Simulation summary

Q: What does mTASK give for KUO3 [Pm-3m]?
A: The magnetic moment is 0.20 μB/atom.

Q: What does HSE06 give for the (100) surface of NiO6Ta2 [P42/mnm, #136] (9.5 Å slab)?
A: The magnetic moment is 0.22 μB/atom.

Task: estimate the OFR2 result for CrO4Sc [I41/amd, #141].
Answer: magnetic moment 0.17 μB/atom

Task: estimate the PBEsol+SOC result for the (010) surface of Cu2NiO3 [Pmmn, #59] (18.7 Å slab) (remark: not the ground state).
Answer: magnetic moment 0.26 μB/atom

Q: What does HSE06 give for BaO6RhTe [P312, #149]?
A: The magnetic moment is 0.11 μB/atom.

Q: What does MS1 give for PdPt3Ni6 [Pm]?
A: The magnetic moment is 0.68 μB/atom.

Task: estimate the MS1 result for the (010) surface of BaCrCuTe3 [P21/m, #11] (10.5 Å slab).
Answer: magnetic moment 0.50 μB/atom

Q: What does HSE06 give for the (100) surface of YMnFeGe2 [I-4m2] (3.9 Å film)?
A: The magnetic moment is 1.27 μB/atom.

Q: What does LDA+SOC give for the (110) surface of TiAu2Cu [P4/mmm] (4.2 Å film) (remark: doubtful)?
A: The magnetic moment is 0.24 μB/atom.

Q: What does r2SCAN give for the (110) surface of Co4Ir [I4/m, #87] (7.9 Å slab)?
A: The magnetic moment is 1.79 μB/atom.

Q: What does PBEsol+U+SOC give for Br6CsKU [F-43m, #216]?
A: The magnetic moment is 0.17 μB/atom.

Q: What does r2SCAN give for a thin film exposing the (010) face of CoFeSi (approximately 7 Å thick) (remark: doubtful)?
A: The magnetic moment is 1.22 μB/atom.

Task: estimate the HSE06+D3(BJ) result for Cl6Cu2Mo [R3, #146].
Answer: magnetic moment 0.22 μB/atom

Q: What does vdW-DF-cx give for the (001) surface of IrNa2O4 [C2/m, #12] (10.4 Å slab)?
A: The magnetic moment is 0.14 μB/atom.

Q: What does r2SCAN give for the (111) surface of BCo6Ta2 [Fm-3m, #225] (4.2 Å slab)?
A: The magnetic moment is 0.48 μB/atom.

Task: estimate the GAM result for Cl6HgK2Mn [P-1, #2] (remark: not the ground state).
Answer: magnetic moment 0.50 μB/atom

Q: What does r2SCAN+SOC give for Mn2Rh3Si [Cmmm, #65]?
A: The magnetic moment is 1.54 μB/atom.

Task: estimate the PBEsol result for the (0001) surface of Co3Ni3Pt [P63/m, #176] (6.1 Å slab).
Answer: magnetic moment 1.14 μB/atom

Q: What does PBEsol give for Br4O2PuRb2 [C2/m, #12]?
A: The magnetic moment is 0.22 μB/atom.

Q: What does HSE12 give for Co2IrTi3 [P4/mmm, #123]?
A: The magnetic moment is 0.42 μB/atom.

Task: estimate the r2SCANh result for ordered Na0.5Li1.5MnBr2Cl2 [Pm, #6].
Answer: magnetic moment 0.71 μB/atom

Task: estimate the LDA result for a sheet of CrMnSe4 [P2/m] (2 layers).
Answer: magnetic moment 0.85 μB/atom

Q: What does HSE12 give for the (100) surface of Br2Cl4Cs2Ir [I4/mmm, #139] (11.1 Å slab)?
A: The magnetic moment is 0.11 μB/atom.

Q: What does PBEsol+D3(BJ) give for the (10-10) surface of PdSnU [P63/mmc, #194] (4.3 Å slab)?
A: The magnetic moment is 1.00 μB/atom.

Q: What does r2SCAN give for Br10CoY6 [P-1, #2]?
A: The magnetic moment is 0.06 μB/atom.

Task: estimate the WC result for the (110) surface of CoCuPt [P4mm, #99] (3.8 Å slab).
Answer: magnetic moment 0.74 μB/atom

Q: What does r2SCAN+rVV10 give for Co2Fe3Pd [P4/mmm, #123]?
A: The magnetic moment is 2.18 μB/atom.

Task: estimate the optPBE-vdW result for CuFePd2 [P4/mmm, #123].
Answer: magnetic moment 0.88 μB/atom

Task: estimate the r2SCANh result for AgBr5ClKRe [P1, #1].
Answer: magnetic moment 0.33 μB/atom

Task: estimate the PBEsol result for GdInPd2 [Fm-3m, #225].
Answer: magnetic moment 1.79 μB/atom

Q: What does LDA give for V2OH2F2 [C2/c]?
A: The magnetic moment is 0.57 μB/atom.

Q: What does PBEsol give for the (100) surface of As2BaNiTi [I-4m2, #119] (8.0 Å slab)?
A: The magnetic moment is 0.07 μB/atom.